Simulation summary

Ca2Sn3Al (Cm, no. 8); r²SCAN+SOC; heat of formation -0.43 eV per atom
YSn2N3 (I4/mmm, no. 139); r²SCAN; heat of formation -0.22 eV per atom
2H-cuprous aluminate; WC; heat of formation -2.10 eV per atom
Ga2Al2N3As (Pmm2, no. 25); PBEsol; heat of formation -0.65 eV per atom
MgCu2SiTe4 (I-42m, no. 121); HSE06; heat of formation -0.41 eV per atom
InAlS3 (R3m); LDA; heat of formation -0.90 eV per atom
Y4PNS2 (P2/m, no. 10); PET-OMat-S (machine-learned potential); heat of formation -1.85 eV per atom
CsCuC2 (P4/mmm, no. 123); SG4; heat of formation 0.42 eV per atom
Ti3Ru2Ga (P4/mmm, no. 123); PBEsol; heat of formation -0.63 eV per atom
TiCrC2 (R3m, no. 160); PBEsol; heat of formation -0.46 eV per atom
RbCdYF6 (P312, no. 149); r²SCAN+D3(BJ)-ATM+SOC; heat of formation -3.42 eV per atom
BaCaNi (P21/m); SevenNet-0 (machine-learned potential) (remark: doubtful: it relaxed to a cell whose proportions differ from the given one's by over 8%); heat of formation -0.13 eV per atom
mercury(II) cyanamide (R-3m, no. 166); PET-OMAD-S (machine-learned potential); heat of formation 0.44 eV per atom [experimental value: HgCN2 (phase not stated): formation enthalpy = 276 kJ/mol, or 0.715 eV/atom (298 K)]
NaMgAs (P4/nmm); LDA (remark: doubtful: it includes the strain energy of another functional's geometry); heat of formation -0.64 eV per atom
GeF3 (Fm-3m); SCAN+rVV10; heat of formation -2.41 eV per atom
TiVCSi (Pmm2, no. 25); PBEsol; heat of formation -0.32 eV per atom